tetragonal Cu8Co (space group I4/mmm), (001) face, 3.6 Å thick layer by MACE-MPA-0 (machine-learned potential) -> surface formation energy 1.5 J/m2
W2STe3 (space group Pmn21), neutral W vacancy (next to 6 Te), 24-atom cell by HSE06 -> calculated energy gap between occupied and unoccupied states 0.000 eV
hexagonal Ti2PBi (space group P63/mmc), neutral interstitial H atom (H_i), 32-site supercell, all Δμ = 0 relative to the elemental phases by PBEsol -> ΔEf 0.5 eV
tetragonal In4Pd (space group P4/nbm), (101) face, 4.3 Å thick layer by r2SCAN -> work function Φ 4.1 eV